Calculated properties

Within DFT (r2SCAN), the V_{Sr}–H_{i} complex in tetragonal strontium titanate (charge -1, Cs symmetry, local vibrational mode: the highest of 2, mainly a stretch of O-H) (remark: the perfect host has unstable modes in r2SCAN) is found to have a 1D anharmonic fundamental frequency along this mode of 3565 1/cm, an anharmonic first-overtone frequency of 6975 1/cm, an anharmonic fundamental ν01 after H → D isotopic substitution of 2624 1/cm, a frequency ratio r = ω_H/ωD including anharmonicity of 1.359 and an anharmonic frequency shift relative to the harmonic value of -4.1 %.